r2SCAN meta-GGA gives Pb4SnSe2Te3 (C2/m) a length of lattice vector a of 7.790 Å, a unit cell dimension b of 4.496 Å and a c-axis lattice parameter of 18.55 Å.
r2SCAN meta-GGA predicts that Ge_Bi in Ba2SrNBi (P2/m) (substitution level 1/6) has a length of lattice vector a of 5.278 Å, a unit cell dimension b of 5.489 Å, a c-axis lattice parameter of 5.519 Å, an average distance from the dopant site to its 12 nearest neighbors of 3.780 Å and a per-atom volume change ΔV/V0 of -1.072 %.
r2SCAN meta-GGA predicts that Si substituting for Ga in ScZn2Ga2 (I4/mmm) (1 in 10) has a length of lattice vector a of 3.940 Å, a c-axis lattice parameter of 10.78 Å, an average distance from the dopant site to its 5 nearest neighbors of 2.443 Å and a per-atom volume change ΔV/V0 of -0.540 %.
r2SCAN meta-GGA predicts that caesium lead bromide (R-3c) has a length of lattice vector a of 8.445 Å and a c-axis lattice parameter of 19.90 Å.
r2SCAN meta-GGA gives Sn_Sb in Sr3BSbO3 (P6_3/mmc) (substitution level 1/6) a length of lattice vector a of 5.344 Å, a c-axis lattice parameter of 13.76 Å, an average distance from the dopant site to its 8 nearest neighbors of 3.465 Å and a per-atom volume change ΔV/V0 of 0.646 %.
r2SCAN meta-GGA gives In_Sn (next to 6 S) in PtSn3S7Se (Cm) (substitution level 1/6) a length of lattice vector a of 12.54 Å, a unit cell dimension b of 7.473 Å, a c-axis lattice parameter of 7.298 Å, an average distance from the dopant site to its 6 nearest neighbors of 2.621 Å and a per-atom volume change ΔV/V0 of 0.457 %.
r2SCAN meta-GGA predicts that Zr substituting for Hf in Hf6NO (P-31c) (2.78% Zr) has a length of lattice vector a of 5.565 Å, a c-axis lattice parameter of 10.30 Å, an average distance from the dopant site to its 2 nearest neighbors of 2.264 Å and a per-atom volume change ΔV/V0 of 0.129 %.
r2SCAN meta-GGA predicts that Pb_Cu in 2H-CuYO2 (P6_3/mmc) (substitution level 1/8) has a length of lattice vector a of 3.516 Å, a c-axis lattice parameter of 11.71 Å, an average distance from the dopant site to its 2 nearest neighbors of 2.293 Å and a per-atom volume change ΔV/V0 of 2.018 %.
r2SCAN meta-GGA gives Pt2YBaP2 (P-3m1) a length of lattice vector a of 4.147 Å and a c-axis lattice parameter of 8.682 Å.
HSE06 hybrid DFT predicts that AgRb2AsS4 (P1) has a length of lattice vector a of 7.825 Å, a unit cell dimension b of 11.26 Å and a c-axis lattice parameter of 11.53 Å.
DFT (PBEsol) gives RhCo2Ni3Al6 (P4mm) a length of lattice vector a of 2.866 Å and a c-axis lattice parameter of 17.28 Å.
r2SCAN meta-GGA gives As_S (site 2 of 3) in wurtzite-stannite copper cadmium germanium sulfide (Pmn2_1) (substitution level 1/16) a length of lattice vector a of 7.689 Å, a unit cell dimension b of 6.567 Å, a c-axis lattice parameter of 6.331 Å, an average distance from the dopant site to its 4 nearest neighbors of 2.403 Å and a per-atom volume change ΔV/V0 of 0.958 %.
r2SCAN meta-GGA gives RhPd (P-3m1) a length of lattice vector a of 2.719 Å, a c-axis lattice parameter of 8.980 Å, a density ρ of 12.10 g/cc, a mean nearest-neighbour distance of 2.677 Å and a shortest interatomic distance d_min of 2.635 Å.
HSE06 hybrid DFT gives CsBrF (I4/mmm) a length of lattice vector a of 4.355 Å, a c-axis lattice parameter of 20.08 Å, a density ρ of 4.044 g/cc, a mean nearest-neighbour distance of 2.595 Å and an average nearest-neighbor distance around Cs (CN = 5) of 3.058 Å.
r2SCAN meta-GGA gives PtPd2Al (I4/mcm) a length of lattice vector a of 5.390 Å, a c-axis lattice parameter of 8.020 Å, a density ρ of 12.40 g/cc, a mean nearest-neighbour distance of 2.567 Å and a shortest interatomic distance d_min of 2.524 Å.
r2SCAN+rVV10 gives Mo_Sb (3-fold site) in Sb2AsS2 (C2/m) (substitution level 1/12) a length of lattice vector a of 10.79 Å, a unit cell dimension b of 3.955 Å, a c-axis lattice parameter of 12.07 Å, an average distance from the dopant site to its 3 nearest neighbors of 2.541 Å and a per-atom volume change ΔV/V0 of -3.117 %.
r2SCAN meta-GGA predicts that Zn_Ni in AuNi4Sc (F-43m) (3.12% Zn doping) has a length of lattice vector a of 6.765 Å, an average distance from the dopant site to its 6 nearest neighbors of 2.416 Å and a per-atom volume change ΔV/V0 of 0.447 %.
r2SCAN meta-GGA predicts that I_Se in SnHgCu2S3Se (Cm) (substitution level 1/4) has a length of lattice vector a of 8.029 Å, a unit cell dimension b of 8.065 Å, a c-axis lattice parameter of 6.877 Å, an average distance from the dopant site to its 4 nearest neighbors of 2.881 Å and a per-atom volume change ΔV/V0 of 2.670 %.
r2SCAN meta-GGA gives ordered Mg2.5Zn0.5Ga (P6_3/mmc) a length of lattice vector a of 4.619 Å and a c-axis lattice parameter of 17.53 Å.
r2SCAN meta-GGA gives Cl substituting for Se in HfGeSe (P4/nmm) (1 in 16) a length of lattice vector a of 3.705 Å, a c-axis lattice parameter of 8.229 Å, an average distance from the dopant site to its 5 nearest neighbors of 2.876 Å and a per-atom volume change ΔV/V0 of -0.047 %.
r2SCAN meta-GGA predicts that Pb2ZrTiO6 (Cm) has a length of lattice vector a of 5.967 Å, a unit cell dimension b of 5.804 Å and a c-axis lattice parameter of 7.977 Å.
r2SCAN meta-GGA gives Bi2CaLi2Na2 (R-3m) a length of lattice vector a of 4.945 Å and a c-axis lattice parameter of 26.32 Å.
r2SCAN meta-GGA predicts that Cd2PbSe3 (C2/c) has a length of lattice vector a of 7.150 Å, a unit cell dimension b of 12.47 Å and a c-axis lattice parameter of 7.127 Å.
r2SCAN meta-GGA gives Zn_Fe in FeV3Nb2 (R-3m) (substitution level 1/4) a length of lattice vector a of 5.001 Å, a c-axis lattice parameter of 12.16 Å, an average distance from the dopant site to its 6 nearest neighbors of 2.567 Å and a per-atom volume change ΔV/V0 of 1.057 %.
r2SCAN meta-GGA predicts that As_S (site 2 of 3) in CuY3SiS7 (P6_3) (substitution level 1/14) has a length of lattice vector a of 9.970 Å, a c-axis lattice parameter of 5.707 Å, an average distance from the dopant site to its nearest neighbor of 2.308 Å and a per-atom volume change ΔV/V0 of 1.132 %.
HSE06 hybrid DFT predicts that Mn_Ge in scheelite zirconium orthogermanate (substitution level 1/4) has a length of lattice vector a of 4.869 Å, a c-axis lattice parameter of 10.48 Å, an average distance from the dopant site to its 4 nearest neighbors of 1.814 Å and a per-atom volume change ΔV/V0 of -0.522 %.
r2SCAN meta-GGA gives Si_C in GaV3C (Cmcm) (substitution level 1/6) a length of lattice vector a of 3.086 Å, a unit cell dimension b of 9.966 Å, a c-axis lattice parameter of 8.067 Å, an average distance from the dopant site to its 6 nearest neighbors of 2.252 Å and a per-atom volume change ΔV/V0 of 3.407 %.
r2SCAN meta-GGA gives ZrNi2In5 (I4/mmm) a length of lattice vector a of 4.338 Å, a c-axis lattice parameter of 15.89 Å, a density ρ of 8.693 g/cc, a mean nearest-neighbour distance of 2.730 Å and a shortest interatomic distance d_min of 2.618 Å.
r2SCAN meta-GGA gives ScInAl6N8 (C2/m) a length of lattice vector a of 19.53 Å, a unit cell dimension b of 2.957 Å and a c-axis lattice parameter of 5.097 Å.
r2SCAN meta-GGA predicts that Ag substituting for Mo in TiNbMo2 (P4/mmm) (1 in 16) has a length of lattice vector a of 4.514 Å, a c-axis lattice parameter of 3.191 Å, an average distance from the dopant site to its 8 nearest neighbors of 2.817 Å and a per-atom volume change ΔV/V0 of 0.464 %.
r2SCAN meta-GGA gives Ni_Pt in PtRu2Sc3 (P-3m1) (substitution level 1/6) a length of lattice vector a of 4.540 Å, a c-axis lattice parameter of 11.09 Å, an average distance from the dopant site to its 14 nearest neighbors of 2.948 Å and a per-atom volume change ΔV/V0 of -0.540 %.
r2SCAN meta-GGA predicts that Ag_Ca in MgCa2BaSi2O8 (P-3) (substitution level 1/6) has a length of lattice vector a of 5.424 Å, a c-axis lattice parameter of 6.801 Å, an average distance from the dopant site to its 4 nearest neighbors of 2.314 Å and a per-atom volume change ΔV/V0 of -0.027 %.